DFT results

r²SCAN+rVV10 gives Ba2ThS4 (Pbam) a conduction-band effective mass of 0.73 m_e. r²SCAN+rVV10 gives AgZnInTe3 (Cm) a conduction-band effective mass of 0.09 m_e. r²SCAN+rVV10 predicts that C4H20B20Te4 (P-1) has a conduction-band effective mass of 1.80 m_e. r²SCAN+U gives Ba3Mn2IrO9 (R-3m) a conduction-band effective mass of 4.40 m_e. r²SCAN+rVV10 predicts that Sb2S3 (C2/m) has a conduction-band effective mass of 0.49 m_e. r²SCAN+rVV10 gives Rb3Ti3P7S25 (P6_3) a conduction-band effective mass of 5.90 m_e. r2SCAN gives Ca2Al3O6F (P-1) a conduction-band effective mass of 0.47 m_e. r²SCAN+rVV10 predicts that Al2Te2BrCl (Cm) has a conduction-band effective mass of 0.36 m_e. r2SCAN predicts that RbAgSeO4 (P6_3) has a conduction-band effective mass of 0.49 m_e. r2SCAN predicts that Mg4ZnO5 (C2/m) has a conduction-band effective mass of 0.36 m_e. r2SCAN predicts that SrNb(BO3)2 (P-1) has a conduction-band effective mass of 4.00 m_e. r2SCAN predicts that Ba2Ta2TeO10 (Pbca) has a conduction-band effective mass of 1.40 m_e. r²SCAN+rVV10 gives K2TlPaTe4 (P2/m) a conduction-band effective mass of 10.00 m_e. r²SCAN+rVV10 predicts that SeS2 (C2) has a conduction-band effective mass of 0.44 m_e. r2SCAN gives PbHg2CdF8 (I-4m2) a conduction-band effective mass of 1.90 m_e. r²SCAN+rVV10 gives BaIn2Br6 (R3) a conduction-band effective mass of 0.63 m_e.